DFT results

Task: estimate the r2SCAN+rVV10 result for the (11-2) surface plane of Ti₁₂Pb₇CaO₃₂ (No. 8).
Answer: surface energy per unit area 0.7 J m⁻²

Task: estimate the r²SCAN result for HfSc₂N₃ (No. 71).
Answer: crystal elongation from the Wulff construction 1, flatness of the equilibrium crystal shape 1, area-averaged γ of the equilibrium crystal shape (ECS) 1.53 J m⁻², 5 nm particle formation energy -2.004 eV/atom and sphericity of the Wulff shape 0.81